Simulation summary

Compound	System	Theory	Eckart tunneling factor at the highest transition state (100 °C)	Eckart tunneling factor at the highest transition state (200 °C)	Eckart tunneling factor at the highest transition state (300 °C)	Eckart tunneling factor at the highest transition state (400 °C)
gas-phase reaction Hf(CH3O)(MeCp)2(CH3) + HOSiH2OSiH2OH → Hf(OSiH2OSiH2OH)(MeCp)2(CH3) + CH3OH	path: proton relay through the neighboring OH; second reactant: a molecular model of a pair of neighbouring silanols; surface modeled: silica	ωB97M-V//ωB97X-D3(BJ)	1	1	1	1
gas-phase ligand exchange SiH3N(CH3)2 + Si(CH3)3(N(CH3)2) → SiH2(N(CH3)2)2 + SiH(CH3)3	-	ωB97M-V//ωB97X-D3(BJ)	1	1	1	1
the gas-phase protolysis GeCl2(OH)2 + H2O → GeCl(OH)3 + HCl	-	ωB97M-V//ωB97X-D3(BJ)	1	1	1	1
protonolysis reaction WOCl₂I₂(g) + HI(g) → WOClI₃(g) + HCl(g)	-	ωB97M-V//ωB97X-D3(BJ)	1.1	1.1	1	1
gas-phase ligand exchange Ni(tmeda)Cl2 + SiH2I2 → Ni(tmeda)ClI + SiH2ClI	tmeda: tetramethylethylenediamine	ωB97M-V//ωB97X-D3(BJ)	1	1	1	1
the gas-phase ligand exchange B(CH3)3 + Si(CH3)3(N(CH3)2) → B(CH3)2(N(CH3)2) + Si(CH3)4	-	ωB97M-V//ωB97X-D3(BJ)	1.1	1	1	1